## C$_{12}$H$_{12}$Se$_{4}$ (C2/m), under 4.5 GPa
HSE06+D3 results
calculated energy band gap: 1.98 eV

## Cu$_{2}$ZnSnS$_{2}$Se$_{2}$ (P1)
r²SCAN results
calculated energy band gap: 0.31 eV

## SnZnSSe (P3m1), +3% biaxial strain in the (0001) plane, other dimensions held
evGW0@r2SCAN results
calculated energy band gap: 1.59 eV

## RbLa$_{2}$TlSe$_{4}$ (P$\bar{6}$m2)
HSE12s results
calculated energy band gap: 2.60 eV

## Co$_{3}$PO$_{7}$ (R3m)
optB88-vdW results
remark: not the ground state
calculated energy band gap: 0.00 eV

## Ti$_{5}$Ga$_{3}$ (Cmmm)
HISS+SOC results
calculated energy band gap: 0.00 eV

## CS$_{2}$ (Pbcn)
HSE06+D3 results
calculated energy band gap: 4.07 eV

## Mg$_{2}$AgAu$_{3}$Cu$_{10}$ (Cm)
HSE results
calculated energy band gap: 0.00 eV